Q: What does PBE+rVV10L give for monoclinic ordered Ti3Mo0.5W0.5CN (#5) (remark: doubtful: it includes the strain energy of another functional's geometry)?
A: The energy of mixing from Ti3WCN and Ti3MoCN in the Imm2 structure is -0.414 meV/atom.